Simulation summary

When an O atom (bonded to 1 In, 1 Ga and 1 Zn; 3.98 Å from the defect) at an O vacancy holding one H (charge -1; as H on metal; the missing O was bonded to 2 In, 1 Ga and 1 Zn; nearest metals Zn at 1.6 Å, Ga at 2.2 Å, In at 2.4 Å, Ga at 3.1 Å and In at 3.3 Å) in InGaZnO4 in the amorphous phase is calculated with HSE06 on r²SCAN geometries (remark: such values missed their lab check; a learned potential made the glass; metals trap two of the electrons, and in HSE06 such forms are almost never as stable as charge +1), the C_Q(¹⁷O) is 4.44 MHz.